The 12 In atoms in amorphous In-Ga oxide (In:Ga = 1:5) (defect-free, quenched sample 8) was studied in DFT-r2SCAN (remark: not checked against measurements; a learned potential made the glass), where its initial-state In 1s XPS shift (std. dev. over atoms) equals 0.31 eV, its lowest initial-state In 1s core-level shift (CLS) with respect to the mean binding energy equals -0.57 eV and its max. initial-state In 1s BE shift (vs. the mean of these In atoms) equals 0.35 eV.